Computed values

Cu2ZnHfS4 (I-42m) by HSE06 hybrid DFT → E_form -0.95 eV per atom
Ag16PbBe8Ge7O32 (I-4) by HSE06 hybrid DFT → E_form -1.31 eV per atom
MnNi12Ge2Si10 (Pmmm) by r2SCAN meta-GGA → E_form -0.40 eV per atom
Na8Mg2In4SnGeTeSe4S11 (P1) by r2SCANh → E_form -1.06 eV per atom
Cu3Be5Fe2O5 (P3m1) by r2SCAN meta-GGA → E_form -1.80 eV per atom
ordered W0.5Mo0.5Te2 (Pnma) by vdW-DF-cx → E_form -0.16 eV per atom
FeO (I-4m2) by r2SCAN+U → E_form -1.37 eV per atom [measured: FeO (Fm-3m): formation enthalpy = -272 kJ/mol]
NaCa3CoO6 (C2/c) by r2SCAN meta-GGA → E_form -2.29 eV per atom
Cu3Ga4Se8 (I-4m2) by r2SCAN+rVV10 → E_form -0.56 eV per atom
InAlAs2 (Pna21) by r2SCAN meta-GGA → E_form -0.50 eV per atom
TiV2Tc2 (P4/mmm) by r2SCAN meta-GGA → E_form -0.47 eV per atom
Ga2WN4 (I-4) by r2SCAN+rVV10 → E_form -0.38 eV per atom
jadeite (NaAlSi2O6) by r2SCAN meta-GGA → E_form -3.01 eV per atom [measured: formation enthalpy = -3020 kJ/mol (jadeite, 298 K)]
ScWC2 (P6_3/mmc) by r2SCAN meta-GGA → E_form -0.46 eV per atom
Na3Zr12C8O8 (R-3m) by DFT (PBEsol) → E_form -1.85 eV per atom
Cu2HfI6 (P21/c) by r2SCAN+rVV10 → E_form -0.61 eV per atom
CaNiGa (P4/nmm) by r2SCAN meta-GGA → E_form -0.45 eV per atom
silicon(IV) oxide (SiO2) (I-42d) by r2SCAN+rVV10 → E_form -3.04 eV per atom [measured: SiO2 (low quartz (α-quartz), P3121): formation enthalpy = -910.9 kJ/mol, or -3.147 eV/atom (298 K)]
WPt3 (R-3m) by r2SCAN meta-GGA → E_form -0.14 eV per atom
Cs2CuNbTe4 (Fddd) by r2SCAN+rVV10 → E_form -0.82 eV per atom
Ge4V4Re2O25 (P-1) by r2SCAN+rVV10 → E_form -1.99 eV per atom
K6NiPtH2S4O12Cl4 (Cm) by r2SCAN meta-GGA → E_form -1.60 eV per atom
Al8Cr7Se20 (C2/m) by r2SCAN+rVV10 → E_form -0.86 eV per atom
Y16Ni15PoO56 (R-3m) by r2SCAN+U → E_form -2.23 eV per atom
CaMgTe2 (Fd-3m) by r2SCAN+rVV10 → E_form -1.44 eV per atom
Li3CuAl2O4F2 (R-3m) by r2SCAN meta-GGA → E_form -2.82 eV per atom
AgScTe2 (Fd-3m) by r2SCAN meta-GGA → E_form -0.87 eV per atom
Zr10C5As6 (R-3m) by r2SCAN meta-GGA → E_form -1.04 eV per atom
Li9Pt2Ir8Te20 (P-3m1) by r2SCAN+rVV10 → E_form -0.56 eV per atom
InBO2 (P-3m1) by r2SCAN meta-GGA → E_form -1.88 eV per atom
AlTeI (Pnma) by r2SCAN+rVV10 → E_form -0.65 eV per atom
FeMo2O4 (I4_1/amd) by r2SCAN+U → E_form -1.80 eV per atom